Calculated properties

Crystal; System; Method; Remark; Result
one Se atom on free-standing graphene with a single C vacancy whose 3 rim atoms are replaced by N; -; r2SCAN+rVV10; "r2SCAN+rVV10 missed the one such barrier measured; bonds of the sheet break open; the atom probably desorbs more easily than it passes"; activation energy for crossing the sheet from the site where it lands 3.61 eV
clean Al(111); "F atom (in F4W; bonded to W, and to Al of the surface; one of 3 alike) of the adsorbed product of the step WF5* → WF4* + F* (earlier: WF6 dissociates at its bond to F), coverage 0.91 per nm²"; r2SCAN ΔSCF on r2SCAN+rVV10 geometries; "not checked against measurements; not fully relaxed in its magnetic state; may be in another magnetic state; the product may have lower forms"; "F 1s binding energy shift relative to F bonded to W in gas-phase WF6 (work function of the adsorbate-free surface added) -3.89 eV; F 1s BE shift, initial-state part (adsorbate-free surface WF added, reference: F bonded to W in gas-phase WF6) -0.79 eV; F 1s BE shift due to final-state effects, referenced to F bound to W in WF6 vapor (WF of the adsorbate-free surface added to the BE) -3.10 eV"
gaseous Ga(allyl); name: (allyl)gallium; binary-encounter-Bethe (BEB) theory on G0W0 levels//ωB97X-D3(BJ); not checked against measurements; "total electron impact ionisation cross-section at 8 eV 0.0213 Å²; total electron impact ionisation cross-section at 10 eV 0.703 Å²; total electron impact ionisation cross-section at 12 eV 1.55 Å²; total electron impact ionisation cross-section at 15 eV 3.00 Å²; total electron impact ionisation cross-section at 20 eV 5.60 Å²; total electron impact ionisation cross-section at 30 eV 9.08 Å²"
gallium nitride (GaN); (Be_i–Be_Ga) defect complex, charge +1, Cs symmetry, local vibrational mode: the 7th highest of 10, in a phonon gap; r2SCAN; -; "fraction of the mode's kinetic energy on a Ga atom 2.41 Å from the defect's Be atom (smaller fraction of 2 such atoms) 0.03; inclination of the vibrational motion to the crystallographic c direction for the defect beryllium whose closest nitrogen is farther away 90 degrees"